DFT results

[scattering in proportion to the density of states in r²SCAN with spin-orbit coupling] trigonal SrMgSbH in P3m1, temperature: 600, doping: 20: Seebeck coefficient at 600 K and an electron concentration of 10²⁰ cm⁻³ with a scattering rate proportional to the density of states = -160 uV/K, Seebeck coefficient at 600 K and a hole concentration of 10²⁰ cm⁻³ (scattering rate proportional to the DOS) = 82 uV/K
[scattering in proportion to the density of states in r²SCAN with spin-orbit coupling] CdUO4 in Cmmm, temperature: 600, doping: 20: Seebeck coefficient at 600 K and an electron concentration of 10²⁰ cm⁻³ with a scattering rate proportional to the density of states = -411 uV/K, Seebeck coefficient at 600 K and a hole concentration of 10²⁰ cm⁻³ (scattering rate proportional to the DOS) = 414 uV/K
[Boltzmann transport with scattering in proportion to the density of states (r²SCAN's bands fitted to HSE06's, with spin-orbit coupling)] tetragonal Sr2PtH4 in I4/mmm: Seebeck coefficient at 600 K and an electron concentration of 10²⁰ cm⁻³ with a scattering rate proportional to the density of states = -286 uV/K, Seebeck coefficient at 600 K and a hole concentration of 10²⁰ cm⁻³ (scattering rate proportional to the DOS) = 159 uV/K
[scattering in proportion to the density of states in r²SCAN with spin-orbit coupling] Cu2ZnGeTe4 in Pmm2, temperature: 600, doping: 20: Seebeck coefficient at 600 K and an electron concentration of 10²⁰ cm⁻³ with a scattering rate proportional to the density of states = -10 uV/K, Seebeck coefficient at 600 K and a hole concentration of 10²⁰ cm⁻³ (scattering rate proportional to the DOS) = -8 uV/K
[scattering in proportion to the density of states in r²SCAN with spin-orbit coupling] tetragonal Nd3LuN4 in P4/mmm, temperature: 600, doping: 20: Seebeck coefficient at 600 K and an electron concentration of 10²⁰ cm⁻³ with a scattering rate proportional to the density of states = -60 uV/K, Seebeck coefficient at 600 K and a hole concentration of 10²⁰ cm⁻³ (scattering rate proportional to the DOS) = -14 uV/K
[scattering in proportion to the density of states in r²SCAN with spin-orbit coupling] rhombohedral NdZnPO in R-3m, temperature: 600, doping: 20: Seebeck coefficient at 600 K and an electron concentration of 10²⁰ cm⁻³ with a scattering rate proportional to the density of states = -257 uV/K, Seebeck coefficient at 600 K and a hole concentration of 10²⁰ cm⁻³ (scattering rate proportional to the DOS) = 175 uV/K